r²SCAN+rVV10 with PBEsol's Born charges and ε∞ run on perovskite cell of 8 CaTiO3 units with co-substitution of 4 Ca by La and 4 Ti by Sc, single stress-free SQS, space group P1, pseudocubic axes a ≤ b ≤ c, single-domain response at 0 K and constant strain (remark: this method missed its lab check; the perovskite cell's tilts and polarity may come from its cation order; functionals disagree over twofold along one direction; the cell is polar, so this may be a frozen ferroelectric's response; r2SCAN+rVV10 overestimates undoped CaTiO3's permittivity) finished: minimum principal static relative permittivity = 43.7, intermediate principal value of the static permittivity tensor = 66.9, largest principal static dielectric constant = 158
DFT (LDA) run on a (110) superlattice of perovskite BaTiO3 and BaZrO3, 2 and 2 cation planes in turn, stress-free, space group Pma2, pseudocubic axes a ≤ b, single domain at 0 K and fixed strain (remark: the same calculation in r2SCAN+rVV10 missed its lab check; the cell is polar, so this may be a frozen ferroelectric's response) finished: minimum principal static relative permittivity = 31.7, intermediate principal value of the static permittivity tensor = 75.4, largest principal static dielectric constant = 87.5